{"compound": "Cd2Nb2O7", "space_group": "Fd-3m", "method": "hybrid DFT (HSE06)", "computed electronic band gap [eV]": 3.55}
{"compound": "VMgF₅", "space_group": "C2/c, No. 15", "system": "transition: Néel", "method": "HSE06 fit to orders", "Curie–Weiss temperature ΘCW from a spin-model fit to HSE06 energies of magnetic orders [K]": -4}
{"compound": "MnGaAl2", "space_group": "I4/mmm", "method": "DFT (r2SCAN)", "max. atomic moment [μB]": 3.19, "μ_0M_s [T]": 0.00, "abs((N_↑ − N_↓)/(N_↑ + N_↓)) at EF [%]": 0.00, "energy by which FM order is favored over the best competing order [meV per magnetic atom]": -95}
{"compound": "Zn2Sn2As3P", "space_group": "C2", "method": "hybrid DFT (HSE06)", "computed smallest direct gap [eV]": 0.97}
{"compound": "In₅Mg₇", "space_group": "C2/m, No. 12", "system": "(31-3) surface plane", "method": "DFT (r2SCAN)", "work function Φ [eV]": 3.75}
{"compound": "AlCuOSe", "space_group": "P4/nmm, No. 129", "method": "DFT (r2SCAN)", "average volume per atom [Å3/atom]": 13.6}
{"compound": "MgCaSrSi₂O₇", "space_group": "P2₁, No. 4", "method": "DFT (r2SCAN)", "bulk modulus B0 [GPa]": 93}
{"compound": "LiCs₂SbCl₆", "space_group": "Fm-3m, No. 225", "method": "DFT (r2SCAN)", "density [g/cm3]": 3.46, "energy relative to the most stable decomposition products [meV per atom]": 7, "cohesive energy per atom [eV atom⁻¹]": 3.12}